{"formula": "Cu2ZnPbSe4", "sg": "I-4, no. 82", "xc": "DFT-PBEsol", "enthalpy of formation [eV/atom]": -0.29}
{"formula": "BeZn2STeSe", "sg": "C2", "xc": "r2SCAN+D3(BJ)", "remark": "doubtful: it includes the strain energy of another functional's geometry", "enthalpy of formation [eV/atom]": -0.75}
{"formula": "NaAuTe", "sg": "F-43m", "xc": "PET-MAD-S 1.6 (machine-learned potential)", "enthalpy of formation [eV/atom]": -0.44}
{"formula": "ordered SnS0.5Se1.5", "sg": "C2, no. 5", "xc": "DFT-PBEsol", "enthalpy of formation [eV/atom]": -0.28}